DFT results

compound & case & method & remark & E$_{a}$ of defect diffusion in charge state +2, 100–400 °C [eV] & log₁₀(D₀ / cm² s⁻¹) for charge state +2, 100–400 °C \\
\hline
amorphous InGaZnO$_{4}$ with an O vacancy, quenched at a rate of 3 K/ps & 168-atom sample no. 3 & r²SCAN + transition-state theory & a learned potential made the glass; not checked against measurements & 1.18 & -1.8 \\